Computed values

Co5 Pd3(11-20) surface [R3m] (5.2 Å thin film) was studied in MEAM (force field), where its surface energy γ equals 2.00 J m⁻².
Within PBEsol, hydrogen incorporated on the oxygen sublattice (6-fold site) in Cu2 O3 Sr1 [Cmmm] (1 of 18 replaced) is found to have a mean density of states in a window of roughly ±0.4 eV centred on EF of 0.296 states/eV per atom.
A neutral Al vacancy in Ag4Zn2Al [Cmmm] (28-atom cell) was studied in HSE06, where its mean density of states in a window of roughly ±0.4 eV centred on EF equals 0.257 states/eV per atom.
Ag1 Sc4 Zn1(1 1 0) surface [P4/mmm] (4.6 Å thin film) was studied in r2SCAN, where its mean density of states in a window of roughly ±0.2 eV centred on EF equals 1.026 states/eV per atom.
Within PBEsol, Al1 Cu2 Ti1(1 1 0) surface [Fm-3m] (6.3 Å thin film) is found to have a calculated VBM–CBM gap of 0.00 eV.
La3 O6 Sc1(0 1 0) surface [Amm2] (14.0 Å thin film) was studied in HSE12s+SOC (remark: doubtful: the cell's symmetry or starting geometry may have kept it from a lower structure), where its E_vac − E_VBM equals 5.50 eV.
Within PET-OMAD-S (machine-learned potential), Al1 Y8 [I4/mmm] is found to have a C44 of 35.06 GPa, a ν (Hill average) of 0.246, a vL (polycrystal) of 3.970 km/s, a speed of sound (shear waves, polycrystal) of 2.305 km/s and a ΘD (elastic) of 248.2 K.
Niobium incorporated on the iron sublattice in L12 Fe3Pt [Pm-3m] (1 of 24 replaced) was studied in PBEsol, where its cell length a equals 3.683 Å, its doped-site bond distance d_avg, averaged over the 12 nearest neighbours equals 2.660 Å and its change in average atomic volume equals 0.809 %.
A neutral yttrium vacancy (20-fold site) in B2 Ir7 Y3 [C2/m] (36-atom supercell, referenced to the pure elements) was studied in PET-MAD-S 1.6 (machine-learned potential), where its formation enthalpy equals 4.44 eV.
Within r2SCAN, As1 Ru1 Se1(0 0 1) surface [P2_1/c] (14.1 Å thin film) is found to have a ⟨dNN⟩ of 2.394 Å, a distance between the top and bottom atomic planes of the slab of 12.28 Å and a minimum interatomic distance of 2.293 Å.
Within DD-PBE0, Al3 F4 Ga1 S4 [P3m1] is found to have a calculated VBM–CBM gap of 6.20 eV.
Cl1 Sb1 Se1 [P6_3mc] was studied in LDA, where its volume per atom equals 26.1 Å³/atom.